Q: What does GLLB-SC give for rutile SnO2?
A: The conduction-band effective mass is 0.25 mₑ.
When it is measured, the electron mass is 0.3 m_e (density-of-states).